{"compound": "wurtzite-type Al0.67Sc0.33N with indium substituted on 8.33% of the cation sites", "system": "stress-free, one Al28Sc16In4N48 SQS, homogeneous ferroelectric reversal along the path through the layered-hexagonal nonpolar reference", "method": "r2SCAN+rVV10", "mean anion displacement relative to the cations [angstrom]": 1.088, "effective charge of an anion over its travel [e]": -3.01}
{"compound": "Pca2₁ Hf0.5Zr0.5O2 with 6.25% La on cation sites, compensated by vacancies on 1.56% of O sites", "system": "(001) layer under equibiaxial strain of -2%, one Hf15Zr15La2O63 special quasi-random cell, domain-wall-free polarization reversal through the tetragonal phase", "method": "r2SCAN+rVV10", "remark": "the tetragonal structure is distorted", "mean anion displacement relative to the cations [angstrom]": 0.536, "effective charge of an anion over its travel [e]": -2.04}